Computed values

Compound & Symmetry & Method & Relative energy of the ZrBeSi-type structure [meV per atom] \\
\hline
ZrNH & Pnma & r²SCAN & 88 \\
ZrAuTl & F-43m & r²SCAN & 75 \\